Computed values

Task: estimate the HSEsol result for NaMoSe2 (P-1, no. 2).
Answer: theoretical bandgap energy 1.18 eV

Task: estimate the r2SCAN+rVV10 result for arsenic monofluoride (P2_1/m, no. 11).
Answer: volumetric mass density 4.39 g/cm³, signed distance to the hull of all other phases (positive above) 256 meV per atom, E_coh per atom 3.25 eV per atom and D(EF) 0.09 per eV per atom

Q: What does r2SCAN give for NbIn8S (P-3m1)?
A: The formation enthalpy is -0.17 eV per atom.

Q: What does r2SCAN give for SrAu2Sn2 (P4/nmm)?
A: The theoretical bandgap energy is 0.00 eV.

Q: What does r2SCAN+rVV10 give for TlZn3GaO6 (R3m)?
A: The mean atomic volume is 12.0 Å³ per atom.

Q: What does PBE give for Li2MnGe (P4/nmm, no. 129)?
A: The magnetic moment is 0.00 μB/atom.

Q: What does r2SCAN give for CaAg2O4 (I4_1/a, no. 88)?
A: The formation enthalpy is -1.11 eV per atom.

Q: What does r2SCAN+rVV10 give for Bi2O3 (P42/mnm)?
A: The theoretical bandgap energy is 1.22 eV.
Experimentally, Bi2O3 (α, monoclinic, P21/c) has a band gap of 2.85 eV.

Task: estimate the HSE06 result for ZnBe2N2 (Amm2, no. 38).
Answer: formation enthalpy -0.73 eV per atom

Q: What does r2SCAN give for YNi2Ga2 (I4/mmm, no. 139)?
A: The volumetric mass density is 7.12 g/cm³, the E_coh per atom is 4.41 eV per atom and the D(EF) is 0.55 per eV per atom.

Q: What does r2SCAN give for lithium chlorate (P1, no. 1)?
A: The formation enthalpy is -0.69 eV per atom.
In experiments on LiClO3 (phase not stated), the formation enthalpy is -88.2 kcal/mol, or -0.765 eV/atom (298 K).

Q: What does r2SCAN+rVV10 give for EuYBi (I4/mmm)?
A: The magnetic moment is 2.70 μB/atom.